{"formula": "non-crystalline HfO2 with 6.7 F atoms per square nanometre", "case": "ligand transfer F* + Zn(CH3)2 → CH3* + ZnF(CH3), which hands CH3 to a top Hf atom (originally bonded to 5 F and 1 O), 1.19 nm² supercell", "xc": "r2SCAN+rVV10", "remark": "one patch of a glass that a learned potential made; the surface is metastable, as it has a lower form", "C-Hf separation at the saddle point (bond formed in the reaction) [Å]": 2.28, "Zn-F separation at the saddle point (bond formed in the reaction) [Å]": 1.86, "Zn-C separation at the saddle point (bond broken in the reaction) [Å]": 2.69, "F-Hf separation at the saddle point (bond broken in the reaction) [Å]": 2.16, "lower bound for the TS imaginary mode (magnitude) [cm-1]": 80}
{"formula": "amorphous-state HfF4", "case": "ligand transfer F* + Si(CH3)4 → CH3* + SiF(CH3)3, which hands CH3 to a top Hf atom (originally bonded to 6 F), 1.39 nm² supercell", "xc": "r2SCAN+rVV10", "remark": "one site of one small amorphous model", "C-Hf separation at the saddle point (bond formed in the reaction) [Å]": 2.29, "Si-F separation at the saddle point (bond formed in the reaction) [Å]": 2.01, "Si-C separation at the saddle point (bond broken in the reaction) [Å]": 2.44, "F-Hf separation at the saddle point (bond broken in the reaction) [Å]": 2.01, "lower bound for the TS imaginary mode (magnitude) [cm-1]": 219}